At the PBEsol level, VW₃Si₈ (C2/m) shows a mean distance d_avg of the 10 nearest atoms from the V site of 2.580 angstrom. At the PBEsol level, VW4Ge3Si7 (Cm) shows a mean distance d_avg of the 10 nearest atoms from the V site of 2.606 angstrom.